crystal; space group; case; method; remark; E_b to the dislocation (q = -1, E_b > 0 attractive) [eV]
silicon (Si); Fd3̄m; B substituting for Si at an undissociated 60° dislocation, Burgers vector 1/2⟨110⟩, line along ⟨110⟩, glide plane (111), core structure: glide set, with a 5/7 ring and its core atoms paired along the line, one defect per 15.4 Å of line; DFT-r2SCAN; "this method missed its lab check; the clean dislocation would itself be charged"; 0.56